a shorted capacitor of polar (Pca21) Hf0.5Zr0.5O2 (001) between O-ended IrO2(100) electrodes, 8 cation planes thick, ordered alloy, rutile IrO2 strained to fit the film, abrupt single-domain model, polarization counted from cubic fluorite, with 1/2 O removed for each outermost cation at its top interface, polarized away from the top interface, at the interface that the polarization points toward
functional: r2SCAN+rVV10
remark: not checked against measurements; the film reconstructed here
areal density of contacts from the film's Zr to the electrode's O: 6.3 per nm²
shortest length of contacts from the film's Zr to the electrode's O: 2.02 Å
mean length of contacts from the film's Zr to the electrode's O: 2.18 Å
areal density of contacts from the film's Hf to the electrode's Ir: 6.3 per nm²
shortest length of contacts from the film's Hf to the electrode's Ir: 2.67 Å
mean length of contacts from the film's Hf to the electrode's Ir: 3.23 Å